Calculated properties

Crystal, System, Theory, Remark, Result
a-In-Ga-O (cation ratio In:Ga = 2:1), "O atom (bonded to 3 In and 1 Ga; 3.93 Å from the defect) at an O vacancy (charge 0; the missing O was bonded to 4 In; nearest metals In at 1.7 Å, In at 1.9 Å, In at 2.3 Å, In at 2.4 Å and Ga at 3.5 Å)", DFT-r2SCAN, such values missed their lab check; a learned potential made the glass; it may ionize in a larger cell, C_Q(¹⁷O) -2.31 MHz; EFG asymmetry parameter η 0.50
amorphous phase of In-Ga-Zn-O with 2:3:1 cation stoichiometry, "Ga atom (bonded to 4 O; 3.22 Å from the defect) at an O vacancy holding two H (charge 0; as two H on metals; the missing O was bonded to 1 In and 2 Ga; nearest metals Ga at 2.0 Å, In at 2.1 Å, Ga at 2.5 Å, In at 3.0 Å and Ga at 3.4 Å)", DFT-r2SCAN, not checked against measurements; a learned potential made the glass; with the core hole its sign may differ, "initial-state Ga 1s core-level shift (CLS) from the mean Ga binding energy in the defect-free film -0.10 eV; ΔEB(Ga 1s, initial state) with respect to the same site in the defect-free cell -0.01 eV"
gas-phase dissociation SiCl(NMe2)2 → SiCl(NMe2) + NMe2, -, CCSD(T)//ωB97X-D3(BJ), not checked against measurements, BDE(0 K) 1.94 eV
[MoO2(C6H4O2)2]²⁻(aq), "distorted octahedral, singlet, ligand bound by 4 phenolic O; ligand, in any protonation state: catecholate", B3LYP-D4/C-PCM with no outer waters, -, ZPE 472.2 kJ/mol; CN of Mo 6